Simulation summary

| Crystal | Symmetry | Theory | Permittivity at 633 nm (ε1) | Permittivity at 633 nm (ε2) |
|---|---|---|---|---|
| tetragonal Ca$_4$BiAsN | I4mm, No. 107 | r2SCAN+rVV10 | 3.3 | 0.37 |
| orthorhombic Sr$_3$Ag$_4$Sb$_4$ | Immm, No. 71 | r2SCAN+rVV10 | 16 | 9.8 |